Simulation summary

* CuIrCa4 [C2/c]: r²SCAN reflectivity (450 nm) 43 %, reflectivity (550 nm) 55 %, reflectivity (633 nm) 58 %, reflectivity (650 nm) 59 %
* Mg3CuAu4 [P4/mmm]: r²SCAN reflectivity (450 nm) 79 %, reflectivity (550 nm) 84 %, reflectivity (633 nm) 85 %, reflectivity (650 nm) 85 %
* CuCo2Zr [P4/mmm]: r²SCAN reflectivity (450 nm) 60 %, reflectivity (550 nm) 63 %, reflectivity (633 nm) 61 %, reflectivity (650 nm) 61 %
* Fe3Al13 [R3c]: r²SCAN reflectivity (450 nm) 54 %, reflectivity (550 nm) 53 %, reflectivity (633 nm) 56 %, reflectivity (650 nm) 56 %
* Pd2Ni3La [P6/mmm]: r²SCAN reflectivity (450 nm) 57 %, reflectivity (550 nm) 58 %, reflectivity (633 nm) 60 %, reflectivity (650 nm) 60 %
* CoFeAcB2 [I-4m2]: r²SCAN reflectivity (450 nm) 39 %, reflectivity (550 nm) 43 %, reflectivity (633 nm) 48 %, reflectivity (650 nm) 49 %
* Ta8Rh [I4/mmm]: r²SCAN reflectivity (450 nm) 53 %, reflectivity (550 nm) 59 %, reflectivity (633 nm) 64 %, reflectivity (650 nm) 64 %
* LaYRhPt [Amm2]: r²SCAN reflectivity (450 nm) 51 %, reflectivity (550 nm) 51 %, reflectivity (633 nm) 54 %, reflectivity (650 nm) 54 %
* Cu9Ni3La [C2/m]: r²SCAN reflectivity (450 nm) 56 %, reflectivity (550 nm) 59 %, reflectivity (633 nm) 60 %, reflectivity (650 nm) 61 %
* In3Rh2Zr3 [P-62m]: r²SCAN reflectivity (450 nm) 51 %, reflectivity (550 nm) 56 %, reflectivity (633 nm) 57 %, reflectivity (650 nm) 58 %
* Al2La3Ge4 [C2/m]: r²SCAN reflectivity (450 nm) 49 %, reflectivity (550 nm) 51 %, reflectivity (633 nm) 54 %, reflectivity (650 nm) 54 %
* NiNbAs2 [Pnma]: r²SCAN reflectivity (450 nm) 44 %, reflectivity (550 nm) 47 %, reflectivity (633 nm) 49 %, reflectivity (650 nm) 49 %